Simulation summary

| crystal | space group | case | method | remark | result |
|---|---|---|---|---|---|
| a-InGaZnO (In:Ga:Zn = 1:4:1) | - | O atom (neighbours Ga at 1.77 Å (which has 4 O), Zn at 1.89 Å (3 O), Zn at 1.97 Å (4 O); 2.94 Å from the defect) at an O vacancy (charge +2; the missing O was bonded to 3 Ga; nearest metals Ga at 2.3 Å, Ga at 2.3 Å, Ga at 2.9 Å, Zn at 3.0 Å and Ga at 3.0 Å), broadening = 1 eV, energy calibrated to expt. ZnO peak | r²SCAN with a full core hole | not checked against measurements; a learned potential made the glass; includes a lasting rearrangement of the glass | cross section at the 1st of 3 maxima in the O K-edge NEXAFS spectrum 1.05 Mb; O K-edge XANES peak height (absolute cross section, 2nd of 3 peaks) 0.88 Mb; oxygen K-edge X-ray absorption cross section at peak 3 of 3 0.43 Mb |
| P42/nmc Hf₀.₅Zr₀.₅O₂ containing 3.12% uncompensated V_O per O site | - | epitaxial constraint: polar phase (111), biaxial strain +2%, orientation of lowest energy for this phase, 1 SQS, Hf₁₆Zr₁₆O₆₂ | HSE06 on r²SCAN+rVV10 geometries | the same calculation in r2SCAN+rVV10 missed its lab check; the tetragonal cell is distorted, and is tetragonal only on average | energy relative to the polar orthorhombic Pca2_1 film 24.3 meV per formula unit |
| first-order saddle point for F diffusion into the ferromagnetic Co(0001) surface | - | F areal density 2.1 nm⁻², path endpoints: lowest-energy sites on the surface and up to 2.15 Å below it | rev-vdW-DF2 | the saddle leads back to the surface on both sides, so it isn't this hop's and may be wrong | change in the total magnetic moment of the slab 0.5 Bohr magnetons |
| gaseous Ge(OH)(acac) | - | name: (acetylacetonato)(hydroxo)germanium | binary-encounter-Bethe (BEB) theory on G0W0 levels//ωB97X-D3(BJ) | not checked against measurements | electron-impact TICS at 10 eV 0.273 Å²; electron-impact TICS at 12 eV 1.08 Å²; electron-impact TICS at 15 eV 2.93 Å²; electron-impact TICS at 20 eV 7.30 Å²; electron-impact TICS at 30 eV 13.9 Å²; electron-impact TICS at 50 eV 19.6 Å² |
| amorphous In-Ga-O with In:Ga = 1:5 | - | O atom (bonded to 3 Ga; to 1 In and 2 Ga without the defect; 3.76 Å from the defect) at an O vacancy with two H 4.0 and 5.8 Å away (charge +2; as one H on metal and a hydroxyl; the missing O was bonded to 3 Ga; the metals nearest to the vacant site are Ga at 2.1 Å, Ga at 2.2 Å, Ga at 2.6 Å, Ga at 2.8 Å and Ga at 3.0 Å) | LAK on r²SCAN geometries | such values missed their lab check; a learned potential made the glass; includes a lasting rearrangement of the glass | C_Q(¹⁷O) 5.49 MHz |
| reconstructed a-SiO₂ surface with free OH groups, further modified with 4.1 HCl per nm² | - | recoil ejection of SiCl2 from the surface, SiCl₂ launched as a whole with 32.21 eV along the outward normal, its Si having 2 bonds to surface O and lying 1.29 Å below the outermost atom, 1.45 nm² surface cell, T = 0 K, single trajectory | r²SCAN molecular dynamics | a learned potential made the glass | greatest atomic displacement in the substrate at the instant the recoiling SiCl₂ escapes 1.25 Å |
| trigonal tantalum nitride (Ta₂N) | P3̄m1 | randomly distributed Ru_Ta substitutional defects, defect-to-lattice-site ratio 3.0:100, corresponding to 5% of the tantalum positions | DFT-PBEsol | - | typical Ru–Ru nearest-neighbor distance 3.56 Å; typical interatomic distance from ruthenium to the closest nitrogen atom 2.32 Å; typical interatomic distance from ruthenium to the closest tantalum atom 2.57 Å; typical N–N nearest-neighbor distance 3.02 Å; typical interatomic distance from nitrogen to the closest tantalum atom 2.15 Å; typical Ta–Ta nearest-neighbor distance 2.94 Å |
| V_Al near the Al₀.₂₅Ga₀.₇₅N/GaN(0001) interface, with the Al₀.₂₅Ga₀.₇₅N pseudomorphic | - | 1.0 Å into the Al0.25Ga0.75N from interface 2, the N face, (000-1), of GaN against Al0.25Ga0.75N, at a site bonded to 4 N, Fermi level at the VBM of GaN, against fcc Al | DFT-r2SCAN | one site in one model; a broken-symmetry spin state; not checked against measurements | E^f (q = +1) 9.36 eV |
| amorphous Ga-Zn-O with Ga:Zn = 1:1 | - | O atom (of a hydroxyl; neighbours Zn at 1.99 Å (which has 4 O), Zn at 2.01 Å (4 O), Zn at 2.04 Å (4 O); H at 1.028 Å; 1.03 Å from the defect) at interstitial H (charge -1; as a hydroxyl; nearest metals Zn at 2.2 Å, Zn at 2.3 Å, Zn at 2.4 Å, Zn at 2.5 Å and Zn at 2.8 Å) | r²SCAN ΔSCF | a learned potential made the glass; metals trap two of the electrons; includes a lasting rearrangement of the glass; without the cell's charged background, about 0.2 eV higher per unit of positive charge | O 1s core-level binding energy shift relative to the O average in the defect-free film 1.24 eV |
| hydroxylated (001) face of monoclinic-phase ZrO₂ bearing 7.5 bridging OH groups per square nanometer | - | surface Zr atom (bonded to 6 O, and to N of the adsorbate; 1.0 Å below the adsorbate-free surface's top heavy atom) beside the adsorbed product of the step O-H* + ZrCp(NMe2)3 → O-Zr(C5H5)(NMe2)2* + HNMe2, surface coverage 0.93 nm⁻² | HSE06 ΔSCF on r²SCAN+rVV10 geometries | its lab check passed, but had no case like this; its calibration, in a metal, may not carry over; the product may have lower forms; less sure for a transition metal in a compound | Zr 3d5/2 core ionization energy (relative to the vacuum level of the surface with no adsorbate, calibrated using one experimental peak) 186.60 eV |
| monoclinic indium gallium zinc oxide (InGaZnO₄) | P2/m | Hf substituting for In complexed with F in an interstitial position, cation-ordered model, 6-fold O-coordinated In site, mean neighbour distance 2.19 Å, spin moment 0 μB at charge +2 and 1 μB at charge +1 | DD-r²SCAN | the same atoms are lower as another defect; a lower electronic state was found; such values missed their lab check | Franck–Condon relaxation energy in charge state +2 after a vertical transition from charge state +1 2.03 eV; Huang–Rhys factor S for relaxation in charge state +2 from the geometry of charge state +1 42; effective vibrational energy ħΩ of the charge +2 state along the +2/+1 configuration coordinate 46 meV; effective vibrational energy ħΩ of the charge +1 state along the +2/+1 configuration coordinate 34 meV |
| Al(C2H5)2Cl adsorbed on Al/Cu-terminated η2-CuAl(001) (axes b < c < a) | - | - | rev-vdW-DF2 | this method missed its lab check | energy of adsorption (negative = exothermic) -1.79 eV; energy of formation from Al(s), CH₄(g), HCl(g) and H₂(g) -0.07 eV |
| hydroxylated (0001) surface of α-Al₂O₃ at a bridging OH coverage of 15.3 nm⁻² | - | band of the symmetric Si-C stretch of CH3 bonded to Si (one mode per cell) at the reacting site before the step O-SiMe3* + AlMe3 → O-AlMe2* + SiMe4 (earlier: SiMe3(NMe2) binds at O-H and loses NMe2 as HNMe2), 1.4 nm² surface cell | r²SCAN+rVV10 | not checked against measurements | out-of-plane IR intensity per cell 9.9 km/mol |
| Ga₂O₃ with an amorphous structure | - | O atom (neighbours Ga at 1.80 Å (which has 4 O), Ga at 1.87 Å (4 O), Ga at 2.13 Å (6 O)), pristine, quenched model 8, 1 eV broadening, energies calibrated against the measured ZnO peak | r²SCAN with a full core hole | such values missed their lab check; a learned potential made the glass | O K-edge onset energy (σ = 0.25 Mb) 531.83 eV; centroid energy of the O K-edge absorption spectrum between 528 and 548 eV 538.74 eV; O K-edge NEXAFS peak position (1st of 2) 534.7 eV; photon energy of O K-edge absorption peak 2 of 2 538.1 eV |
| a-InGaZnO (In:Ga:Zn = 3:2:1) | - | In atom (bonded to 5 O; 3.81 Å from the defect) at interstitial H (charge -1; as H on metal; nearest metals Zn at 1.7 Å, In at 1.8 Å, In at 2.6 Å, In at 3.3 Å and Ga at 3.7 Å) | DFT-r2SCAN | not checked against measurements; a learned potential made the glass; usually not the lowest form at this charge; without the cell's charged background, about 0.2 eV higher per unit of positive charge; with the core hole its sign may differ | initial-state In 1s core-level binding energy shift relative to the In average in the defect-free film -0.41 eV; In 1s binding energy shift without final-state effects, relative to the same atom in the absence of the defect 0.08 eV |
| β-Si₃N₄ | - | Re substituting for Si, q = 0, S = 1/2, approximate Cs symmetry | DFT-HSE06 | - | N↑ − N↓ summed over all N atoms 0.25 electrons; N↑ − N↓ summed over all Re atoms 0.71 electrons; N↑ − N↓ summed over all Si atoms 0.04 electrons |
| Ge/W₂N(001) (single adatom, clean surface, tetragonal β-Mo₂N structure type) | - | - | rev-vdW-DF2 | the surface is metastable, as it has a lower form | shortest interatomic distance to W at the equilibrium adsorption site (lowest in energy) 2.64 Å; height above the topmost atom of the clean surface at the most stable adsorption site 1.39 Å; QTAIM (Bader) charge at the minimum-energy site -0.35 e; adatom local spin magnetic moment, magnitude, by Hirshfeld analysis at the energetically most favourable site 0.00 Bohr magnetons |
| reaction Ir(C2H4)2Cp(g) + 11/4 O3(g) → Ir(s) + 3/4 CpH(g) + 2 C2H4(g) + 5/4 CO2(g) + 11/4 O2(g) + 1/4 H2O(g) | - | - | ωB97M(2) with measured sublimation enthalpies | the same calculation in ωB97M-V missed its lab check | reaction enthalpy at 298 K -10.18 eV |
| gas-phase protolysis TaH(NH2)2Cp2 + NH3 → Ta(NH2)3Cp2 + H2 | - | - | transition-state theory with Eckart tunneling on ωB97M-V//ωB97X-D3(BJ) | this method missed its lab check on rates | log10 of the bimolecular rate constant in cm³/(molecule·s) at 100 °C (high-pressure limit) -26.9; log10 of the bimolecular rate constant in cm³/(molecule·s) at 200 °C (high-pressure limit) -24.1; log10 of the bimolecular rate constant in cm³/(molecule·s) at 300 °C (high-pressure limit) -22.2; log10 of the bimolecular rate constant in cm³/(molecule·s) at 400 °C (high-pressure limit) -20.8 |
| amorphous-phase HfAl₂O₅ | - | reaction Al-O + HCl → Al-Cl + H-O of one molecule with one Al-O bond, attack on Al bonded to 4 O, cleaving one typical 1.85 Å bond to O that links 3 Al, at 119° and 121° to that bond | r²SCAN on r²SCAN+rVV10 geometries | the same calculation in r2SCAN+rVV10 missed its lab check on reaction energies; a learned potential made the glass; other bonds change too; the search is unsure in glasses with a metal; the molecule falls apart with no barrier; includes a lasting rearrangement of the glass | reaction energy ΔE referenced to the isolated molecule and the bare glass, negative if favorable 2.09 eV |
| vapor-phase oxidative addition (OA) step IrH(CO)₃ + CH₃OH → IrH₂(CH₃O)(CO)₃ | - | - | transition-state theory with Eckart tunneling on ωB97M-V//ωB97X-D3(BJ) | this method missed its lab check on rates; may be far slower at low pressure | log10 of the reaction efficiency k/k_coll at 100 °C in the high-pressure limit -22.4; log10 of the reaction efficiency k/k_coll at 200 °C in the high-pressure limit -19.0; log10 of the reaction efficiency k/k_coll at 300 °C in the high-pressure limit -16.6; log10 of the reaction efficiency k/k_coll at 400 °C in the high-pressure limit -14.9 |
| tetragonal iridium oxide (IrO₂) | P4₂/mnm | Ar interstitial migration, along the fastest direction [001], Ar pressure of 1 bar, assuming a dilute solution and no compound formation | RPBE + harmonic transition-state theory on rescaled r²SCAN geometries and vibrations | not checked against measurements; the small cell strains the saddle, raising its energy | base-10 logarithm of the permeability in atoms per meter per second at 100 °C -114.7; base-10 logarithm of the permeability in atoms per meter per second at 400 °C -57.0; base-10 logarithm of the permeability in atoms per meter per second at 800 °C -30.2 |
| defect complex V_O + 2 H near the heterointerface of an amorphous ZrO₂ film on amorphous SiO₂ | - | 1.2 Å from interface 1 on the amorphous ZrO₂ side | DFT-HSE06 | one site in one model; the passivant doesn't stay bonded at the defect; the defect moves or rebonds away from this site | net magnetic moment (spin only) in charge state +4 0.00 Bohr magnetons |
| Ru(0001)-(1×1)-H with H in all fcc hollows | - | N atom (in C16H41HfN4, which has no bond to the surface; bonded to H, 2 C and Hf) of reacted Hf(NEt2)4 (turned into C16H41HfN4 (with H from the slab, with no bond to the surface)), surface coverage 0.63 nm⁻² | r²SCAN on r²SCAN+rVV10 geometries | other products may be lower | Bader atomic charge q(N) in the electronic ground state -1.23 e |
| hexagonal BN | - | C substituting for B complexed with Mg substituting for B, charge -1, S = 1/2, close to C1 site symmetry, experimental lattice parameters | r²SCAN on HSE06 geometries | this charge is never the stable one | N↑ − N↓ summed over all B atoms 0.45 electrons; N↑ − N↓ summed over all C atoms 0.45 electrons; N↑ − N↓ summed over all Mg atoms 0.02 electrons; N↑ − N↓ summed over all N atoms 0.08 electrons |
| a-InGaZnO (In:Ga:Zn = 2:1:3) | - | O atom (neighbours Ga at 1.89 Å (which has 5 O), In at 2.07 Å (5 O), In at 2.13 Å (6 O)), pristine, quenched model 4, 1 eV broadening, energies calibrated against the measured ZnO peak | LAK with a full core hole on r²SCAN geometries | such values missed their lab check; a learned potential made the glass | O K-edge onset energy (σ = 0.25 Mb) 532.14 eV; centroid energy of the O K-edge absorption spectrum between 528 and 548 eV 538.66 eV; O K-edge NEXAFS peak position (1st of 2) 534.2 eV; photon energy of O K-edge absorption peak 2 of 2 538.0 eV |
| polar orthorhombic (Pca21) Hf0.75Zr0.25O2 with Si on 6.25% of the cation sites | - | stress-free, one quasi-random Hf23Zr7Si2O64 cell, single domain, axis 1 the long one and 3 along the polarization as counted from fluorite | DFT-HSE06 | not checked against measurements | d33,f of a substrate-clamped film along the c axis -8.04 pm/V |
| Al(C2H5)2 adsorbed on Al-terminated NiAl(100) | - | - | optB88-vdW//rev-vdW-DF2 | the same calculation in rev-vdW-DF2 missed its lab check | formation energy E_f with respect to solid aluminum and gaseous CH₄ and H₂ 1.25 eV |
| a-InGaZnO (In:Ga:Zn = 5:1:3) | - | In atom (bonded to 5 O; to 6 O without the defect; 2.05 Å from the defect) at an O vacancy (charge 0; the missing O was bonded to 2 In and 2 Zn; nearest metals Zn at 1.5 Å, In at 1.9 Å, In at 2.0 Å, Zn at 2.9 Å and Zn at 3.5 Å) | HSE06 on r²SCAN geometries | such values missed their lab check, which had only other elements; a learned potential made the glass; the structure isn't a minimum in HSE06 | ¹¹⁵In NQCC (C_Q) -166 MHz |
| SiHCl₂ adsorbed on Si-terminated MnP-type RhSi(011) (axes b < a < c) precovered with 10.1 F per nm² | - | supercell area of 1.58 nm² | rev-vdW-DF2 | the surface itself rearranges; the layer rearranges into a lower form than its reference; the layer has a lower arrangement that the search missed; may include a further rebuilding of the surface | q_Bader(ads) 0.37 e; adsorbate-induced work function change -0.29 eV; largest harmonic frequency of the adsorbed species 1671 cm⁻¹ |
| a-InGaZnO (In:Ga:Zn = 1:2:1) | - | O atom (bonded to 3 In and 1 Zn; 2.92 Å from the defect) at an O vacancy with one H 3.9 Å away (charge -1; as H on metal; the missing O was bonded to 1 In, 2 Ga and 1 Zn; the metals nearest to the vacant site are Ga at 1.8 Å, In at 2.0 Å, In at 2.2 Å, Zn at 2.5 Å and In at 3.2 Å) | DFT-r2SCAN | not checked against measurements; a learned potential made the glass; the structure isn't a minimum in HSE06; metals trap two of the electrons, and in HSE06 such forms are almost never as stable as charge +1; without the cell's charged background, about 0.2 eV higher per unit of positive charge; with the core hole its sign may differ | initial-state O 1s core-level binding energy shift relative to the O average in the defect-free film -0.72 eV; O 1s binding energy shift without final-state effects, relative to the same atom in the absence of the defect -0.38 eV |
| first intermediate in the aqueous cleavage of the Si-H bond of SiF3-H by HF2⁻ with NH4⁺ | - | 3 further explicit waters, etchant at 1 mol/L, its parts already together, associative path; at this point: adduct | ωB97M-V/SMD//B3LYP-D4 | - | Wiberg bond index of the Si–H bond to the leaving group 0.84; intrinsic atomic orbital partial charge on the central silicon atom 1.78 e; leaving-hydrogen IAO charge -0.23 e; Si-O Wiberg bond order (new bond) 0.58 |